Simulation summary

We ran r²SCAN on VNi27Si26 [Pm-3m] (no spin) and found that its density ρ is 6.61 g/cm^3, its cohesive energy is 4.92 eV/atom and its total density of states (TDOS) at E_F is 0.316 per eV per atom. When an iodine substitutional on tellurium (I(Te)) in MgBeTe2 (magnesium beryllium telluride) [I-42d, #122] is calculated with the study of a defect in HSE06 (with r2SCAN+rVV10's lattice and size correction), the E_C − E_D (HSE06) is 0.22 eV, the E_A − E_VBM of the defect (HSE06) is 2.65 eV and the HSE06 trap depth of the deepest defect level, relative to the nearest band edge is 0.22 eV. When Mg2ZnS3 (magnesium zinc sulfide) [Cc, #9] is calculated with HSEsol, the theoretical E_g is 4.0 eV. We ran r²SCAN on W3P (tungsten phosphide) [I-42m, #121] and found that its relative area of the {001} form in the equilibrium morphology is 0.4 %. When a (0001) slab of rhombohedral Sn2K2O3 [R-3m, #166] is calculated with band alignment in G0W0 (on r2SCAN's bands) (remark: the crystal distorts in a learned potential), the G0W0 ionization potential of the most stable surface is 3.59 eV and the electron affinity χ at the G_0W_0 level is 1.07 eV. When Sm3NS3 [Pnma, #62] is calculated with r²SCAN (remark: 4f levels left out), the theoretical direct gap E_g^dir is 1.60 eV. We ran r²SCAN on HfRhGe (hafnium rhodium germanide) [Pnma, #62] and found that its shear elastic modulus is 88 GPa and its E is 228 GPa. We ran r²SCAN on intermetallic Ti6TaRe2 [C2/m, #12] and found that its density ρ is 9.43 g/cm^3, its E_compound − E_competing phases is 4 meV per atom, its cohesive energy is 5.88 eV/atom and its total density of states (TDOS) at E_F is 1.14 per eV per atom. We ran HSE on Mo3I8 (molybdenum iodide) [P2_1/c, #14] and found that its theoretical E_g is 2.4 eV. We ran r2SCAN+rVV10 on Ag2KSbS4 [P3_221, #154] and found that its magnetic moment per atom is 0.0 μB/atom. We ran r²SCAN on a (101) slab of Bi4Ta2O11 (bismuth tantalum oxide) [P-1, #2] (remark: with the H2O split) and found that its H2O adsorption energy (ΔE_ads) at a cationic metal or metalloid center is -0.84 eV and its cation-site adsorption energy of H2O relative to that of NH3 is -0.08 eV. When Al2Ag2TeSe3 [C2, #5] is calculated with r²SCAN (remark: no self-trapped carrier was found), the stabilisation energy of the self-trapped hole relative to the delocalised hole is 0.00 eV. When a (332) slab of intermetallic Zr4IrCu [I422, #97] is calculated with r²SCAN, the surface energy σ is 1.9 J/m2. We ran r²SCAN on a (01-12) slab of Fe4Mn4MgSr7O24 [R3m, #160] and found that its surface energy σ is 1.2 J/m2. When a (001) slab of VTa2Se2S4 [C2/m, #12] is calculated with r2SCAN+rVV10, the surface energy σ is 0.2 J/m2. When AlCrO3 [R-3] is calculated with r²SCAN, the formation enthalpy is -2.9 eV/atom. When GaAu2BO4 [I-4, #82] is calculated with r²SCAN, the density ρ is 9.73 g/cm^3, the E_compound − E_competing phases is 370 meV per atom, the cohesive energy is 4.53 eV/atom and the total density of states (TDOS) at E_F is 0.16 per eV per atom. When Sc24In7GaS48 (scandium indium gallium sulfide) [R3, #146] is calculated with r2SCANh, the theoretical E_g is 2.3 eV. When Y2Cu7 [R-3m] is calculated with r²SCAN, the rms Fermi velocity is 3.75 10⁵ m/s, the ω_p,a is 3.48 eV, the Drude plasma frequency for E ∥ b is 3.48 eV and the plasma frequency for light polarized along c is 4.51 eV. When Sc2V3O8 (scandium vanadium oxide) [P-1, #2] is calculated with r2SCAN+U (on a learned potential's structures, which DFT didn't relax again where its forces were small, with any size correction from that potential's own relaxations) (remark: here with no correction for the supercell's size), the 3D percolation barrier for interstitial H migration is 1.198 eV. We ran r2SCAN+U on a neutral vanadium vacancy (Vac(V)) in AlV3O9 (aluminum vanadium oxide) [C2/c, #15] (vanadium-rich environment) and found that its energy of formation is 10.7 eV. We ran r2SCAN+rVV10 on a (10-1) slab of intermetallic Y3Pd4Al7 [C2/m, #12] and found that its surface energy σ is 1.6 J/m2. We ran GGA-PBEsol on La3CoGe3 (lanthanum cobalt germanide) [C2/m, #12] and found that its shear elastic modulus is 31 GPa and its E is 80 GPa. We ran r²SCAN on Zn5Al2S8 (zinc aluminum sulfide) [C2, #5] and found that its stabilisation energy of the self-trapped hole relative to the delocalised hole is 0.34 eV and its depth of the hole polaron level is 1.06 eV.